Q: What does r²SCAN+rVV10 give for actinium nickel bromide (Ac2Ni2Br) [R-3m, rhombohedral]?
A: The atomic volume is 26.4 Å^3/atom.